Calculated properties

formula  space group  functional  remark  energy of mixing ΔE_mix (reference states: Na2Li2ZrO4 and Na2Li2ZrS4, both in space group C2/m) [meV atom⁻¹]
Na2Li2ZrSO3  Cm  GGA-PBEsol  doubtful: the cell and its end members may not have kept one structure  24.61